Calculated properties

Calculations on V_O at the 180° domain wall parallel to (010) in the polar orthorhombic Pca2₁ phase of Hf0.5Zr0.5O2 (with the tetragonal pattern reversed and the polar layers in register, which is locally Pbca, cations ordered in planes that alternate along c, charge +2, defect at (0.25, 0.75, 0.25) of the non-polar parent's cell, 3-fold O site, one defect per 53 Å² of wall) with LDA on r²SCAN+rVV10 geometries (remark: not checked against measurements; uncorrected for its images' field, which can attract the wall) yield a binding energy to the wall (positive if they attract) of -0.003 eV and a size of its energy difference between the two domains of 0.001 eV.
Calculations on substitutional Si on the Al site at the 180° domain wall lying in the (21-30) plane of wurtzite AlN (IDB* wall with kinks 2½ cells apart that move as it steps, under +2% biaxial strain transverse to the polar axis, one defect of charge +1 per 82 Å² of wall) with HSE06 on r²SCAN+rVV10 geometries (remark: not checked against measurements; uncorrected for its images' field, which can attract the wall) yield a binding energy to the wall (positive if they attract) of 0.083 eV and a size of its energy difference between the two domains of 0.000 eV.
With HSE06 on r²SCAN+rVV10 geometries, we obtain for Mg in place of Ti paired with a vacancy of O at the head-to-tail 90° domain wall on (101) in tetragonal PbTiO3 (charge 0, defect at (0.5, 0.5, 0.5) and (0.5, 0.5, 0) of the non-polar parent's cell, one defect per 89 Å² of wall) (remark: not checked against measurements) a binding energy to the wall (positive if they attract) of 0.403 eV and a size of its energy difference between the two domains of 0.085 eV.
Calculations on substitutional Nd on the Al site at the 180° domain wall lying in the (11-20) plane of wurtzite AlN (one defect of charge 0 per 107 Å² of armchair inversion boundary) with r²SCAN+rVV10 (remark: not checked against measurements) yield a binding energy to the wall (positive if they attract) of 0.044 eV and a size of its energy difference between the two domains of 0.000 eV.
Calculations on substitutional Ge on the Ga site at the 180° domain wall lying in the (10-10) plane of wurtzite GaN (IDB* zigzag wall, q = +1, 99 Å² of wall per defect) with LDA on r²SCAN+rVV10 geometries (remark: not checked against measurements; uncorrected for its images' field, which can attract the wall) yield a binding energy to the wall (positive if they attract) of 0.104 eV and a size of its energy difference between the two domains of 0.000 eV.
Calculations on Al in place of Hf paired with a vacancy of O at the 180° domain wall on (100) in polar orthorhombic (Pca21) HfO2 (with the tetragonal pattern reversed and the polar layers in register, charge +1, defect at (0, 0, 0) and (-0.25, -0.25, 0.25) of the non-polar parent's cell, 3-fold O site, one defect per 51 Å² of wall) with r²SCAN on r²SCAN+rVV10 geometries (remark: not checked against measurements; the wall slides freely from some places; uncorrected for its images' field, which can attract the wall) yield a binding energy to the wall (positive if they attract) of 0.699 eV.
Calculations on substitutional Ca on the Al site at the 180° domain wall lying in the (21-30) plane of wurtzite AlN (array of kinks spaced 2.5 cells apart on an IDB*, wall moves as the kinks move, defect of charge -1, wall area 82 Å²/defect) with HSE06 on r²SCAN+rVV10 geometries (remark: not checked against measurements; uncorrected for its images' field, which can attract the wall) yield a binding energy to the wall (positive if they attract) of 0.134 eV and a size of its energy difference between the two domains of 0.000 eV.
Calculations on Sr in place of Zr at the 180° domain wall on (010) in polar orthorhombic (Pca21) ZrO2 (with the tetragonal pattern kept and the polar layers in register, charge -2, defect at (0, 0, 0) of the non-polar parent's cell, one defect per 54 Å² of wall) with r²SCAN+rVV10 (remark: not checked against measurements; the periodic cell distorts the wall's potential step; the wall slides freely from some places; uncorrected for its images' field, which can attract the wall) yield a binding energy to the wall (positive if they attract) of 0.183 eV.
Calculations on substitutional Al_Hf defect at the (010) 180° domain wall of Pca2_1 Hf0.5Zr0.5O2 (with the tetragonal pattern kept and the polar layers in register, cations ordered in planes that alternate along c, at +1% biaxial strain across the polar axis, charge -1, defect at (0, 0, 0) of the non-polar parent's cell, one defect per 53 Å² of wall) with PBEsol on r²SCAN+rVV10 geometries (remark: not checked against measurements; the wall slides freely from some places; the wall is held partway through a step, so it depends on the defects' spacing; uncorrected for its images' field, which can attract the wall) yield a binding energy to the wall (positive if they attract) of 0.354 eV.
With LDA on r²SCAN+rVV10 geometries, we obtain for Yb in place of Hf at the 180° domain wall on (010) in polar orthorhombic (Pca21) Hf0.5Zr0.5O2 (with the tetragonal pattern reversed and the polar layers in register, which is locally Pbca, cations ordered in planes that alternate along c, charge -1, defect at (0, 0, 0) of the non-polar parent's cell, one defect per 53 Å² of wall) (remark: not checked against measurements; uncorrected for its images' field, which can attract the wall) a binding energy to the wall (positive if they attract) of 0.032 eV and a size of its energy difference between the two domains of 0.001 eV.
With HSE06 on r²SCAN+rVV10 geometries, we obtain for N substituting for O at the 180° domain wall on (100) in tetragonal PbTiO3 (a and b constrained to SrTiO3 substrate values, total defect charge q = -1, defect at x, y, z = (0.5, 0.5, 0) in the non-polar parent phase cell, one per 65 Å² of wall area) (remark: not checked against measurements; uncorrected for its images' field, which can attract the wall) a binding energy to the wall (positive if they attract) of 0.159 eV and a size of its energy difference between the two domains of 0.002 eV.
Calculations on a vacancy of Al paired with O in place of N at the 180° domain wall on (10-10) in wurtzite AlN (the zigzag inversion boundary IDB*, charge -2, defect at (0.333, 0.667, 0) and (-0.333, 0.333, 0) of the non-polar parent's cell, one defect per 93 Å² of wall) with HSE06 on r²SCAN+rVV10 geometries (remark: not checked against measurements; uncorrected for its images' field, which can attract the wall) yield a binding energy to the wall (positive if they attract) of 0.634 eV and a size of its energy difference between the two domains of 0.000 eV.
With r²SCAN on r²SCAN+rVV10 geometries, we obtain for substitutional Y on the Al site at the 180° domain wall lying in the (11-20) plane of wurtzite AlN (one defect of charge 0 per 107 Å² of armchair inversion boundary) (remark: not checked against measurements) a binding energy to the wall (positive if they attract) of 0.034 eV and a size of its energy difference between the two domains of 0.000 eV.
With r²SCAN+rVV10, we obtain for an interstitial proton attached to O at the 180° domain wall lying in the (100) plane of the polar o-phase (Pca2₁) of ZrO2 (same tetragonal distortion in both domains, no polar-layer offset, q = +1, defect at nonpolar parent coordinates (0.25, 0.75, 0.25), 3-coordinate O site, 51 Å² of DW per defect) (remark: not checked against measurements; the fixed cell favours places midway through a step; uncorrected for its images' field, which can attract the wall) a binding energy to the wall (positive if they attract) of -0.008 eV.
With PBEsol on r²SCAN+rVV10 geometries, we obtain for substitutional Si_Hf defect at the (010) 180° domain wall of Pca2_1 HfO2 (locally Pbca boundary, tetragonal motif reversed, polar layers not offset, defect with charge 0 at (0, 0, 0) in the paraelectric parent cell, 106 Å² of boundary per defect) (remark: not checked against measurements) a binding energy to the wall (positive if they attract) of 0.007 eV and a size of its energy difference between the two domains of 0.001 eV.
Calculations on Nb substituting for Ti at the 180° domain wall on (110) in tetragonal PbTiO3 (a and b constrained to SrTiO3 substrate values, total defect charge q = +1, defect at x, y, z = (0.5, 0.5, 0.5) in the non-polar parent phase cell, one per 91 Å² of wall area) with PBEsol on r²SCAN+rVV10 geometries (remark: not checked against measurements; uncorrected for its images' field, which can attract the wall) yield a binding energy to the wall (positive if they attract) of 0.054 eV and a size of its energy difference between the two domains of 0.000 eV.
With r²SCAN on r²SCAN+rVV10 geometries, we obtain for a proton bound to O at the head-to-tail 90° domain wall on (101) in tetragonal PbTiO3 (charge: +1, defect position (nonpolar parent cell): (0.5, 0, 0.5), domain-wall area per defect: 89 Å²) (remark: not checked against measurements; the periodic cell distorts the wall's potential step; uncorrected for its images' field, which can attract the wall) a binding energy to the wall (positive if they attract) of 0.113 eV and a size of its energy difference between the two domains of 0.000 eV.
Calculations on an O vacancy at the 180° domain wall on (100) in tetragonal PbTiO3 (a and b constrained to SrTiO3 substrate values, total defect charge q = +2, defect at x, y, z = (0.5, 0.5, 0) in the non-polar parent phase cell, one per 145 Å² of wall area) with PBEsol on r²SCAN+rVV10 geometries (remark: not checked against measurements; uncorrected for its images' field, which can attract the wall) yield a binding energy to the wall (positive if they attract) of 0.295 eV and a size of its energy difference between the two domains of 0.001 eV.
With PBEsol on r²SCAN+rVV10 geometries, we obtain for substitutional La_Hf defect at the (010) 180° domain wall of Pca2_1 HfO2 (tetragonal order parameter of equal sign on both sides, polar layers in registry, charge q = -1, defect at (0, 0, 0) referred to the nonpolar parent cell, 106 Å² of wall per defect) (remark: not checked against measurements; uncorrected for its images' field, which can attract the wall) a binding energy to the wall (positive if they attract) of 0.225 eV and a size of its energy difference between the two domains of 0.001 eV.
Calculations on Bi substituting for Pb at the 180° domain wall on (100) in tetragonal PbTiO3 (a and b constrained to SrTiO3 substrate values, total defect charge q = +1, defect at x, y, z = (0, 0, 0) in the non-polar parent phase cell, one per 65 Å² of wall area) with HSE06 on r²SCAN+rVV10 geometries (remark: not checked against measurements; uncorrected for its images' field, which can attract the wall) yield a binding energy to the wall (positive if they attract) of 0.020 eV and a size of its energy difference between the two domains of 0.003 eV.
With PBEsol on r²SCAN+rVV10 geometries, we obtain for La substituting for Zr paired with an O vacancy at the 180° domain wall on (010) in polar orthorhombic (Pca2₁) ZrO2 (tetragonal mode flipped at the wall with zero polar-layer shift (local Pbca stacking), total defect charge +1, sites (0, 0, 0) and (-0.25, -0.25, -0.25) of the nonpolar prototype cell, 3-fold O site, areal pair density 1/(54 Å²)) (remark: not checked against measurements; the defect changes its form as the wall passes; a layer can be half reversed, so the wall's places are only nominal; uncorrected for its images' field, which can attract the wall) a binding energy to the wall (positive if they attract) of -0.018 eV.
With r²SCAN+rVV10, we obtain for substitutional N_O defect at the (110) 180° domain wall of Pca2_1 Hf0.5Zr0.5O2 (with the tetragonal pattern reversed and the polar layers in register, cations ordered in planes that alternate along c, charge -1, defect at (0.25, 0.75, 0.25) of the non-polar parent's cell, 3-fold O site, one defect per 74 Å² of wall) (remark: not checked against measurements; uncorrected for its images' field, which can attract the wall) a binding energy to the wall (positive if they attract) of -0.006 eV and a size of its energy difference between the two domains of 0.000 eV.
With r²SCAN on r²SCAN+rVV10 geometries, we obtain for F in place of O at the 180° domain wall on (100) in polar orthorhombic (Pca21) HfO2 (with the tetragonal pattern reversed and the polar layers in register, charge +1, defect at (0.25, 0.75, 0.25) of the non-polar parent's cell, 3-fold O site, one defect per 51 Å² of wall) (remark: not checked against measurements; the wall slides freely from some places; uncorrected for its images' field, which can attract the wall) a binding energy to the wall (positive if they attract) of 0.308 eV.
With r²SCAN+rVV10, we obtain for substitutional C on the N site at the 180° domain wall lying in the (10-10) plane of wurtzite AlN (IDB* zigzag wall, q = -1, 93 Å² of wall per defect) (remark: not checked against measurements; uncorrected for its images' field, which can attract the wall) a binding energy to the wall (positive if they attract) of 0.034 eV and a size of its energy difference between the two domains of 0.000 eV.
Calculations on a vacancy of N at the 180° domain wall on (11-20) in wurtzite AlN (the armchair inversion boundary, charge +1, one defect per 107 Å² of wall) with LDA on r²SCAN+rVV10 geometries (remark: not checked against measurements; uncorrected for its images' field, which can attract the wall) yield a binding energy to the wall (positive if they attract) of 0.212 eV and a size of its energy difference between the two domains of 0.000 eV.
Calculations on Fe in place of Ti paired with a vacancy of O at the head-to-tail 90° domain wall on (101) in tetragonal PbTiO3 (charge +1, defect at (0.5, 0.5, 0.5) and (0.5, 0, 0.5) of the non-polar parent's cell, one defect per 89 Å² of wall) with LDA on r²SCAN+rVV10 geometries (remark: not checked against measurements; the periodic cell distorts the wall's potential step; uncorrected for its images' field, which can attract the wall) yield a binding energy to the wall (positive if they attract) of 0.331 eV and a size of its energy difference between the two domains of 0.020 eV.
With HSE06 on r²SCAN+rVV10 geometries, we obtain for Zr in place of Ti at the 180° domain wall on (100) in tetragonal BaTiO3 (with a and b clamped to SrTiO3, charge 0, defect at (0.5, 0.5, 0.5) of the non-polar parent's cell, one defect per 65 Å² of wall) (remark: not checked against measurements) a binding energy to the wall (positive if they attract) of 0.027 eV and a size of its energy difference between the two domains of 0.000 eV.
Calculations on Sc in place of Al paired with a vacancy of N at the 180° domain wall on (11-20) in wurtzite AlN (the armchair inversion boundary, charge +1, defect at (0.333, 0.667, 0) and (0.333, 0.667, -0.5) of the non-polar parent's cell, one defect per 107 Å² of wall) with HSE06 on r²SCAN+rVV10 geometries (remark: not checked against measurements; uncorrected for its images' field, which can attract the wall) yield a binding energy to the wall (positive if they attract) of 0.187 eV and a size of its energy difference between the two domains of 0.201 eV.
Calculations on a complex of one Hf-site Y dopant and one O vacancy at the (011)-oriented head-to-tail 90° domain wall of polar orthorhombic HfO2 (Pca21) (a twin that exchanges b and c, by the operation (a,c,b), charge +1, defect at (0, 0, 0) and (0.25, -0.25, -0.25) of the non-polar parent's cell, 3-fold O site, one defect per 74 Å² of wall) with r²SCAN+rVV10 (remark: not checked against measurements; the periodic cell distorts the wall's potential step; the wall slides freely from some places; uncorrected for its images' field, which can attract the wall) yield a binding energy to the wall (positive if they attract) of 0.720 eV.
Calculations on substitutional Ti_Zr defect at the (010) 180° domain wall of Pca2_1 ZrO2 (locally Pbca boundary, tetragonal motif reversed, polar layers not offset, defect with charge 0 at (0, 0, 0) in the paraelectric parent cell, 54 Å² of boundary per defect) with r²SCAN on r²SCAN+rVV10 geometries (remark: not checked against measurements) yield a binding energy to the wall (positive if they attract) of -0.005 eV and a size of its energy difference between the two domains of 0.000 eV.
Calculations on Mn in place of Ti at the head-to-tail 90° domain wall on (101) in tetragonal PbTiO3 (charge 0, defect at (0.5, 0.5, 0.5) of the non-polar parent's cell, one defect per 89 Å² of wall) with PBEsol on r²SCAN+rVV10 geometries (remark: not checked against measurements) yield a binding energy to the wall (positive if they attract) of 0.075 eV and a size of its energy difference between the two domains of 0.002 eV.
Calculations on a N vacancy at the 180° domain wall on (10-10) in wurtzite GaN (IDB* zigzag wall, q = +1, 99 Å² of wall per defect) with r²SCAN on r²SCAN+rVV10 geometries (remark: not checked against measurements; uncorrected for its images' field, which can attract the wall) yield a binding energy to the wall (positive if they attract) of 0.255 eV and a size of its energy difference between the two domains of 0.000 eV.